At the DFT-LDA level, ordered AlP0.4As0.6 [R3m, No. 160] (remark: doubtful: it includes the strain energy of another functional's geometry) shows an energy of formation of -0.5 eV per atom.

At the rigid-ion Morse (force field) level, rutile tin dioxide [P4_2/mnm, No. 136] (+2% uniaxial strain along [001]) shows a lowest optical phonon at the zone centre (negative if imaginary) of 170.6 cm⁻¹.